First-principles data

Within rev-vdW-DF2, *CH3OH → *CH3 + *OH on the Si-terminated (112) facet of tetragonal-phase WSi2 (remark: a structure isn't fully relaxed) is found to have a C-O distance in the transition state (breaking bond) of 2.19 Å, a magnitude of the transition state's imaginary frequency (rigid slab) of 226 cm-1, a net Bader charge on the adsorbate in the transition state of -0.60 e and a zero-point correction to the forward barrier of -0.17 eV.
Within rev-vdW-DF2, the reaction CO2* → CO* + O* on Ni/Si-terminated NiSi(010) (axes b < a < c) is found to have a C-O distance in the transition state (breaking bond) of 1.83 Å, a magnitude of the transition state's imaginary frequency (rigid slab) of 241 cm-1, a net Bader charge on the adsorbate in the transition state of -1.36 e and a zero-point correction to the forward barrier of -0.05 eV.
the dissociation of adsorbed CHOH into adsorbed CH and OH on Si-terminated hexagonal MoSi2(10-11) was studied in rev-vdW-DF2, where its C-O distance in the transition state (breaking bond) equals 1.84 Å, its magnitude of the transition state's imaginary frequency (rigid slab) equals 324 cm-1, its net Bader charge on the adsorbate in the transition state equals -1.38 e and its zero-point correction to the forward barrier equals -0.06 eV.
the elementary step HCHO* → CH2* + O* at the Al/Ni-terminated (110) surface of NiAl was studied in rev-vdW-DF2, where its C-O distance in the transition state (breaking bond) equals 2.08 Å, its magnitude of the transition state's imaginary frequency (rigid slab) equals 322 cm-1, its net Bader charge on the adsorbate in the transition state equals -1.55 e and its zero-point correction to the forward barrier equals -0.08 eV.
Within rev-vdW-DF2, HCHO(a) → CH2(a) + O(a) on the (110) face of CsCl-prototype RuSi terminated by both Ru and Si is found to have a C-O distance in the transition state (breaking bond) of 2.06 Å, a magnitude of the transition state's imaginary frequency (rigid slab) of 353 cm-1, a net Bader charge on the adsorbate in the transition state of -1.30 e and a zero-point correction to the forward barrier of -0.07 eV.
the elementary step HCO* → CH* + O* at the Al/Sc-terminated (111) surface of Al3Sc was studied in rev-vdW-DF2, where its C-O distance in the transition state (breaking bond) equals 1.72 Å, its magnitude of the transition state's imaginary frequency (rigid slab) equals 244 cm-1, its net Bader charge on the adsorbate in the transition state equals -2.47 e and its zero-point correction to the forward barrier equals -0.06 eV.
the reaction CCO* → C2* + O* on Rh(111) was studied in rev-vdW-DF2, where its C-O distance in the transition state (breaking bond) equals 1.86 Å, its magnitude of the transition state's imaginary frequency (rigid slab) equals 484 cm-1, its net Bader charge on the adsorbate in the transition state equals -1.10 e and its zero-point correction to the forward barrier equals -0.10 eV.
Within rev-vdW-DF2, the reaction CCHCHCHCO* → CCHCHCHC* + O* on Ni(111) is found to have a C-O distance in the transition state (breaking bond) of 1.83 Å, a magnitude of the transition state's imaginary frequency (rigid slab) of 252 cm-1, a net Bader charge on the adsorbate in the transition state of -1.32 e and a zero-point correction to the forward barrier of -0.04 eV.
CH3CH(O)CHN(CH2)CH2* → CH3CHCHN(CH2)CH2* + O* on the Si-terminated NiSi2(111) surface was studied in rev-vdW-DF2, where its C-O distance in the transition state (breaking bond) equals 2.02 Å, its magnitude of the transition state's imaginary frequency (rigid slab) equals 308 cm-1, its net Bader charge on the adsorbate in the transition state equals -2.08 e and its zero-point correction to the forward barrier equals -0.08 eV.
the reaction CH3C(O)CHC(CH2)O* → CH3C(O)CHCCH2* + O* on Sc/Si-terminated ScSi(010) (axes c < a < b) was studied in rev-vdW-DF2 (remark: the program warned about an electronic state), where its C-O distance in the transition state (breaking bond) equals 1.73 Å, its magnitude of the transition state's imaginary frequency (rigid slab) equals 342 cm-1, its net Bader charge on the adsorbate in the transition state equals -2.57 e and its zero-point correction to the forward barrier equals -0.09 eV.
CH3O* dissociation to CH3* + O* on Si-terminated RhSi(011), a MnP-type structure indexed with b < a < c was studied in rev-vdW-DF2, where its C-O distance in the transition state (breaking bond) equals 2.10 Å, its magnitude of the transition state's imaginary frequency (rigid slab) equals 507 cm-1, its net Bader charge on the adsorbate in the transition state equals -1.08 e and its zero-point correction to the forward barrier equals -0.11 eV.
Within rev-vdW-DF2, CH2CH(CH2)O(a) → CH2CHCH2(a) + O(a) on the Mo(110) facet is found to have a C-O distance in the transition state (breaking bond) of 1.73 Å, a magnitude of the transition state's imaginary frequency (rigid slab) of 426 cm-1, a net Bader charge on the adsorbate in the transition state of -1.49 e and a zero-point correction to the forward barrier of -0.04 eV.
Within rev-vdW-DF2, the surface reaction CO* → C* + O* over the Si-terminated (110) plane of Mo3Si (remark: a much lower path may exist) is found to have a C-O distance in the transition state (breaking bond) of 1.88 Å, a magnitude of the transition state's imaginary frequency (rigid slab) of 419 cm-1, a net Bader charge on the adsorbate in the transition state of -2.24 e and a zero-point correction to the forward barrier of -0.07 eV.
Within rev-vdW-DF2, the reaction CCO* → C2* + O* on Ir(211) is found to have a C-O distance in the transition state (breaking bond) of 2.04 Å, a magnitude of the transition state's imaginary frequency (rigid slab) of 421 cm-1, a net Bader charge on the adsorbate in the transition state of -1.11 e and a zero-point correction to the forward barrier of -0.06 eV.
Within rev-vdW-DF2, the reaction CF3C(O)2CHC(O)CF(O)O* → CF3C(O)2CHC(O)CFO* + O* on Cu(111) is found to have a C-O distance in the transition state (breaking bond) of 1.70 Å, a magnitude of the transition state's imaginary frequency (rigid slab) of 288 cm-1, a net Bader charge on the adsorbate in the transition state of -2.85 e and a zero-point correction to the forward barrier of -0.01 eV.
the elementary step COH* → OH* + C* on CoSi2(110) with mixed Co/Si termination was studied in rev-vdW-DF2 (remark: the surface itself rearranges), where its C-O distance in the transition state (breaking bond) equals 1.80 Å, its magnitude of the transition state's imaginary frequency (rigid slab) equals 369 cm-1, its net Bader charge on the adsorbate in the transition state equals -1.51 e and its zero-point correction to the forward barrier equals -0.05 eV.
decomposition of adsorbed CH3OH to adsorbed CH3 and adsorbed OH on Al/Ir-terminated IrAl(110) was studied in rev-vdW-DF2, where its C-O distance in the transition state (breaking bond) equals 2.20 Å, its magnitude of the transition state's imaginary frequency (rigid slab) equals 418 cm-1, its net Bader charge on the adsorbate in the transition state equals -0.49 e and its zero-point correction to the forward barrier equals -0.16 eV.
Within rev-vdW-DF2, the reaction CH3OH* → CH3* + OH* on Ru(10-11) is found to have a C-O distance in the transition state (breaking bond) of 1.93 Å, a magnitude of the transition state's imaginary frequency (rigid slab) of 553 cm-1, a net Bader charge on the adsorbate in the transition state of -0.21 e and a zero-point correction to the forward barrier of -0.15 eV.
the reaction CO* → C* + O* on Al-terminated γ-TiAl(110) was studied in rev-vdW-DF2, where its C-O distance in the transition state (breaking bond) equals 1.74 Å, its magnitude of the transition state's imaginary frequency (rigid slab) equals 430 cm-1, its net Bader charge on the adsorbate in the transition state equals -2.87 e and its zero-point correction to the forward barrier equals -0.05 eV.
the reaction CO* → C* + O* on Si-terminated Mo5Si3(110) was studied in rev-vdW-DF2 (remark: the surface itself rearranges; a much lower path may exist), where its C-O distance in the transition state (breaking bond) equals 1.76 Å, its magnitude of the transition state's imaginary frequency (rigid slab) equals 407 cm-1, its net Bader charge on the adsorbate in the transition state equals -2.21 e and its zero-point correction to the forward barrier equals -0.05 eV.